Computed values

Σ33(714) symmetric tilt grain boundary with a [11-2] tilt axis in BCC Mo by r2SCAN (remark: not checked against measurements) -> work of separation 4.44 J/m²